DFT results

Within HSE06, Ag2AlBTe3Se in P1 (remark: doubtful: it includes the strain energy of another functional's geometry) is found to have a formation energy referenced to the I-4 phases of Ag2AlBSe4 and Ag2AlBTe4 of 9.421 meV per atom.